Simulation summary

At the r2SCAN molecular dynamics level, one impact of a neutral 15 eV Ar atom on clean Si(100)-p(2×2) (buckled dimers) + 13.5 F/nm² (θi = 0°, aim point 0.1 Å off the centre of the largest gap between the top atoms, impact parameters 1.44 Å to F (0.5 Å below the top) and 0.89 Å to Si (3.5 Å below the top), T = 0 K, depth zero at the host's topmost atom and positive inward) (remark: one trajectory, not a mean) shows a gain in potential energy (at 289.8 fs) of 5.85 eV and a gain in potential energy (at 331.8 fs) of 6.20 eV.